DFT results

[r2SCAN meta-GGA] Y2Cu5Al5 (Pmmm, orthorhombic): volume per atom = 16 Å^3/atom
[r2SCAN meta-GGA] In2F3 (P-1, triclinic): stiffness coefficient c45 = 4.5 GPa, stiffness coefficient c46 = 1.6 GPa, stiffness coefficient c56 = -0.3 GPa
[r2SCAN+rVV10] FrZnAmSe3 (Cmcm, orthorhombic): ΔE_f = -1.5 eV per atom
[r2SCAN meta-GGA] La5CoSn2 (Pbam): unsigned on-site spin magnetic moment (Co, w/ SOC) = 0.58 μ_B